crystal & case & method & remark & initial-state B 1s binding-energy shift from the perfect crystal (one atom 3.8 Å from the defect's centre) [eV] & initial-state B 1s binding-energy shift from the perfect crystal (one atom 3.9 Å from the defect's centre) [eV] \\
\hline
hexagonal boron nitride & B-site Si adjacent to a N-on-B antisite, defect charge +1, lattice constants taken from experiment & r2SCAN & such values missed their lab check, which had only other elements & 0.97 & 1.66 \\